* tetragonal Ta2MoNi [P4/mmm, no. 123]: vdW-DF3-opt1 lowest optical phonon at the zone centre (negative if imaginary) 94.58 cm⁻¹
* tetragonal CsRbGeCl4 [I4mm, no. 107]: DFT (r2SCAN) lowest optical phonon at the zone centre (negative if imaginary) -115.8 cm⁻¹
* monoclinic Na2TlInCl4 [P2/m, no. 10]: MACE-MPA-0 (machine-learned potential) lowest optical phonon at the zone centre (negative if imaginary) 18.83 cm⁻¹
* PbB2SnO6 [R-3]: DFT (r2SCAN) lowest optical phonon at the zone centre (negative if imaginary) 83.09 cm⁻¹, mean electronic relative permittivity 3.697, long-wavelength refractive index (mean over directions) 1.923, birefringence (extraordinary less ordinary index) -0.087
* monoclinic Y2Ag2Se3S [Cm, no. 8], pressure: 6 GPa: DFT (PBEsol) lowest optical phonon at the zone centre (negative if imaginary) 62.63 cm⁻¹, mean electronic relative permittivity 9.482, long-wavelength refractive index (mean over directions) 3.079
* tetragonal Ir5Ni [P4/mmm, no. 123], -2% (110) biaxial strain: hybrid DFT (HSE06) lowest optical phonon at the zone centre (negative if imaginary) 83.22 cm⁻¹
* rhombohedral ZrV2C2 [R-3m, no. 166]: MACE-MPA-0 (machine-learned potential) lowest optical phonon at the zone centre (negative if imaginary) 138.7 cm⁻¹
* rhombohedral Ta3Nb2 [R-3m, no. 166]: DFT (PBEsol) lowest optical phonon at the zone centre (negative if imaginary) 108.5 cm⁻¹
* rhombohedral Pd3Si2 [R-3m, no. 166], +2.4% (0001) biaxial strain: DFT (r2SCAN) lowest optical phonon at the zone centre (negative if imaginary) 59.96 cm⁻¹
* monoclinic LaGaSe2 [P21, no. 4]: DFT (PBEsol) lowest optical phonon at the zone centre (negative if imaginary) 20.99 cm⁻¹
* trigonal Zn3N2 [P-3m1, no. 164]: DFT (r2SCAN) lowest optical phonon at the zone centre (negative if imaginary) -122.0 cm⁻¹
* PtPbS2Se [C2/m]: r2SCAN+rVV10 lowest optical phonon at the zone centre (negative if imaginary) 15.56 cm⁻¹
* orthorhombic Cs2Pb2I2Cl3Br [Amm2, no. 38], +3.6% shear deformation between [100] and [001]: CAM-B3LYP lowest optical phonon at the zone centre (negative if imaginary) 10.44 cm⁻¹
* orthorhombic MgGePAs [I212121, no. 24], lattice parameters set to MgSnPAs values: DFT (PBEsol) lowest optical phonon at the zone centre (negative if imaginary) 93.66 cm⁻¹
* Nb3W3AlSn [R3]: hybrid DFT (HSE06) lowest optical phonon at the zone centre (negative if imaginary) 82.71 cm⁻¹
* tetragonal TaTi2Ru3 [P4/mmm, no. 123]: DFT (PBEsol) lowest optical phonon at the zone centre (negative if imaginary) 94.69 cm⁻¹
* rhombohedral CaSc2TiO6 [R-3, no. 148]: DFT (r2SCAN) lowest optical phonon at the zone centre (negative if imaginary) 159.7 cm⁻¹, mean electronic relative permittivity 4.000, long-wavelength refractive index (mean over directions) 2.000, birefringence (extraordinary less ordinary index) -0.344
* tetragonal TiIn [P4/mmm, no. 123], lattice parameters set to MnIn values: DFT (PBEsol) lowest optical phonon at the zone centre (negative if imaginary) 225.7 cm⁻¹
* monoclinic Nb10CoRh [C2/m, no. 12], +3% biaxial strain parallel to (100), zero out-of-plane strain: PET-OMat-S (machine-learned potential) lowest optical phonon at the zone centre (negative if imaginary) 42.47 cm⁻¹
* W4Mo2C3Si3 [P3m1]: DFT (PBEsol) lowest optical phonon at the zone centre (negative if imaginary) 65.35 cm⁻¹, resistivity from phonons at 300 K (in the basal plane) 45.14 μΩ cm, resistivity from phonons at 300 K (along c) 215.3 μΩ cm, electron-phonon coupling constant λ 0.734, electrons' mean free path at 300 K 3.045 nm
* orthorhombic V5Pb [Cmmm, no. 65]: PET-OMat-S (machine-learned potential) lowest optical phonon at the zone centre (negative if imaginary) 89.91 cm⁻¹
* Hf2N2S [P63/mmc]: PET-OMAD-S (machine-learned potential) lowest optical phonon at the zone centre (negative if imaginary) 50.85 cm⁻¹, mean lattice thermal conductivity at 300 K 21.73 W/(m K), lattice thermal conductivity across the c axis at 300 K 27.41 W/(m K), lattice thermal conductivity along the c axis at 300 K 10.36 W/(m K), mean lattice thermal conductivity at 300 K with a single isotope of each element 22.06 W/(m K)
* orthorhombic CaIrCu [Imma, no. 74]: PET-OMAD-S (machine-learned potential) lowest optical phonon at the zone centre (negative if imaginary) 95.12 cm⁻¹
* orthorhombic Sr2AgAuCu2Si4 [C222, no. 21]: SevenNet-l3i5 (machine-learned potential) lowest optical phonon at the zone centre (negative if imaginary) 36.80 cm⁻¹
* tetragonal Al4PAs2Sb [P-42m, no. 111], -1.2% axial strain in the [110] direction: DFT (PBEsol) lowest optical phonon at the zone centre (negative if imaginary) 78.40 cm⁻¹, mean lattice thermal conductivity at 300 K 32.87 W/(m K), lattice thermal conductivity across the c axis at 300 K 32.34 W/(m K), lattice thermal conductivity along the c axis at 300 K 33.94 W/(m K), mean lattice thermal conductivity at 300 K with a single isotope of each element 33.40 W/(m K)
* MgPb3SnS5 [R3m]: PET-OMAD-S (machine-learned potential) lowest optical phonon at the zone centre (negative if imaginary) 33.95 cm⁻¹
* cubic LiCu3 [Pm-3m, no. 221], +1.2% shear deformation between [110] and [001]: DFT (r2SCAN) lowest optical phonon at the zone centre (negative if imaginary) 172.4 cm⁻¹
* orthorhombic CuGeO3, -0.5% axial strain in the [010] direction: r2SCAN+D3(BJ) (remark: not the ground state) lowest optical phonon at the zone centre (negative if imaginary) 55.50 cm⁻¹
* monoclinic SiSSe [C2/m, no. 12], -4.5% (001) biaxial strain: rVV10 lowest optical phonon at the zone centre (negative if imaginary) 66.79 cm⁻¹
* rhombohedral Cd3HgSe4 [R3m, no. 160], lattice parameters set to Cd3HgS4 values: Stillinger-Weber (force field) lowest optical phonon at the zone centre (negative if imaginary) 41.63 cm⁻¹
* monoclinic Co2As2O7 [C2/m, no. 12], pressure: 15 GPa: PET-OMat-S (machine-learned potential) lowest optical phonon at the zone centre (negative if imaginary) -140.4 cm⁻¹
* WCo2 [Fd-3m], on the lattice of TaCo2: hybrid DFT (HSE06) lowest optical phonon at the zone centre (negative if imaginary) 38.94 cm⁻¹